Computed values

fluorinated wurtzite ZnO(0001), with 5.6 bridging F per nm², C atom (in C2H3O2; bonded to 3 H and C) of reacted acetic acid (split into C2H3O2 (on Zn) and H (on F)), surface concentration Γ = 0.92 nm⁻²
functional: r²SCAN ΔSCF on r²SCAN+rVV10 geometries
remark: not checked against measurements; the slab has an unscreened polarization field; other products may be lower
C 1s core-electron binding energy shift (ΔCEBE) relative to C bound to 3 H and C in an isolated AcOH molecule: -0.98 eV
C 1s chemical shift in the initial-state approximation, referenced to carbon bonded to 3 H and one C in the free AcOH molecule: 0.23 eV
C 1s BE shift due to final-state effects (ref. C bound to 3 H and C in AcOH vapour): -1.21 eV

Mo(110) surface with a 1/2 ML (2×1) oxygen overlayer in threefold sites, C atom (in C6H14N; bonded to H, N and 2 C; C-N 1.50 Å, C-C 1.53 Å) of the adsorbed product of the step SiH3(NiPr2) → SiH3* + NiPr2*, surface concentration Γ = 0.89 nm⁻²
functional: RPBE ΔSCF on r²SCAN+rVV10 geometries
remark: not checked against measurements; the product may have lower forms
core-level C 1s binding-energy shift (relative to C bonded to H, N and 2 C in gaseous SiH3(NiPr2), after adding the adsorbate-free surface's work function): -1.27 eV

OH-terminated m-HfO2(001) (7.6 bridging OH nm⁻²), C atom (in C5H7O2; bonded to O and 2 C; one of 2 alike) of reacted acetylacetone (enol) (split into C5H7O2 (on Hf) and H (on O)), surface concentration Γ = 0.95 nm⁻²
functional: HSE06 ΔSCF on r²SCAN+rVV10 geometries
remark: not checked against measurements; other products may be lower
ΔEB(C 1s) relative to C bonded to O and 2 C in the free Hacac molecule, C–O 1.25 Å, C–C 1.43–1.50 Å: -0.96 eV

bare monoclinic-phase ZrO2 (-111) substrate, C atom (bonded to 3 H and N; C-N 1.46 Å) of intact adsorbed Sn(NMe2)4, surface concentration Γ = 0.75 nm⁻²
functional: PBEsol ΔSCF on r²SCAN+rVV10 geometries
remark: not checked against measurements
C 1s core-level shift relative to C bonded to 3 H and N in gas-phase Sn(NMe2)4: -0.32 eV

α-cristobalite SiO2(101) surface with 4.9 single silanol groups per nm², C atom (bonded to 3 H and In; one of 2 alike) of intact adsorbed InMe2(OiPr), surface concentration Γ = 0.61 nm⁻²
functional: r²SCAN ΔSCF on r²SCAN+rVV10 geometries
remark: not checked against measurements; at best metastable, as a reacted form is lower
core-level C 1s binding-energy shift (relative to C bonded to 3 H and In in gaseous InMe2(OiPr)): -0.47 eV
initial-state part of the C 1s shift (relative to C bonded to 3 H and In in gaseous InMe2(OiPr)): 0.25 eV
final-state (screening) part of the C 1s shift (relative to C bonded to 3 H and In in gaseous InMe2(OiPr)): -0.72 eV

hydroxylated (1-102) surface of α-Al2O3 with OH coverages of 4.1 nm⁻² (terminal) and 4.1 nm⁻² (bridging), C atom (bonded to 3 H and C) of intact adsorbed EtOH, surface concentration Γ = 0.82 nm⁻²
functional: PBEsol ΔSCF on r²SCAN+rVV10 geometries
remark: not checked against measurements
carbon 1s core-level binding-energy shift relative to C bonded to 3 H and C in ethanol vapour: -0.49 eV

dimerized Ge(100) (2×1) fully covered by SH/H pairs, one per dimer, with the SH groups in line along one side of the row, C atom (in C6H18HfN3; bonded to 3 H and N; one of 6 alike) of the adsorbed product of the step S-H* + Hf(NMe2)4 → S-Hf(NMe2)3* + HNMe2, surface concentration Γ = 0.78 nm⁻²
functional: PBEsol ΔSCF on r²SCAN+rVV10 geometries
remark: not checked against measurements; the product may have lower forms
core-level shift of C 1s, referenced to C bonded to 3 H and N in isolated Hf(NMe2)4, mean of 8 such atoms: -0.09 eV

4H-silicon carbide (space group #186), scandium substituting for silicon complexed with silicon on the carbon site, 4H polytype, charge +3, on the Si site with 4 C at 1.88 to 1.89 Å and the C site with 4 Si at 1.89 Å, atom: C with 5 Si at 1.91 to 2.00 Å, 1.9 Å from the defect
functional: r²SCAN ΔSCF
remark: such values missed their lab check
ΔEB(C 1s) relative to the same site in the perfect lattice: 2.08 eV
C 1s core-level binding energy shift relative to the average over C sites in the perfect crystal: 2.11 eV
initial-state component of the carbon 1s XPS chemical shift, referenced to the same crystallographic site in the defect-free host: 2.28 eV
final-state contribution to the C 1s core-level shift relative to the same site in the perfect crystal: -0.20 eV